First-principles data

InAlN2 (P3m1), (11-20) surface, 9.9 Å film; DFT (PBEsol); ionization potential 5.35 eV